formula & space group & system & functional & result \\
\hline
trigonal Al₅GaN₄As₂ & P31m, #157 & - & SevenNet-0 (machine-learned potential) & elastic tensor component C44 37.05 GPa; isotropic Poisson ratio (VRH) 0.335; empirical Vickers hardness estimate 5.373 GPa; polycrystalline P-wave velocity 6.050 km s⁻¹; transverse wave speed cT in a polycrystalline solid 3.014 km s⁻¹; Debye temperature from elastic wave velocities 412.9 K \\
gallium monophosphide & - & -2% equibiaxial strain in (001) & GFN1-xTB (tight binding) & strain energy per atom 6.283 meV atom⁻¹; mean biaxial stress (tension positive) -2.287 GPa \\